| compound | symmetry | system | method | result | measured |
|---|---|---|---|---|---|
| α-gallium sesquioxide | R-3c | point defect V<sub>Ga</sub><sup>×</sup>, periodic cell with 40 atoms | DFT-r2SCAN | average nearest-neighbor outward relaxation at the defect site 0.164 angstrom; maximum atomic displacement in the host lattice 0.303 angstrom | - |
| NiZrGe<sub>2</sub>(100) surface | Pmn2<sub>1</sub> | 3.9 Å thick film | RPBE | calculated band gap 0.00 eV | - |
| orthorhombic palladium monosilicide(100) surface | - | 5.5 Å thick film | DFT-PBEsol | work function φ 5.03 eV | - |
| palladium diphosphide(100) surface | C2/c | 11.8 Å thick film | DFT-PBEsol | work function φ 5.15 eV | - |
| 1T-SnSSe | - | 2D sheet, 1-layer-thick film | PBE+D3(BJ) | cleavage energy E<sub>cl</sub> 0.34 J m-2 | - |
| alpha-quartz silicon(IV) oxide(0001) surface | - | 5.5 Å thick film | DFT-PBEsol | E<sub>surf</sub> 2.39 J m-2 | SiO2 (quartz, P3121): mean surface energy = 0.78 J/m² (powder) |
| ordered Ta<sub>0.75</sub>Nb<sub>0.25</sub>C | P4/mmm | - | PET-MAD-S 1.6 (machine-learned potential) | bulk elastic modulus 246 GPa | - |
| ordered Si<sub>0.75</sub>Ge<sub>0.25</sub>O<sub>2</sub> | C2 | point defect V<sub>O</sub><sup>×</sup> (site 3 of 4), periodic cell with 48 atoms | PBE+D3(BJ) | calculated largest E<sub>g</sub> near the Fermi energy 4.499 eV; calculated ε(lowest unoccupied) − ε(highest occupied) 4.499 eV | - |